DFT results

compound  case  theory  remark  energy (enthalpy) relative to AbBcBbA BcCaCcB stacking [meV per unit cell]  d_int (distance between the layers' facing atomic planes) [Å]
parallel bilayer of WSi2N4 in AbBcBbA AbBcBbA stacking  vertical pressure Pz = 2 GPa, site labels in bottom-up order, uppercase anions  rev-vdW-DF2  not checked against measurements  99.20  3.266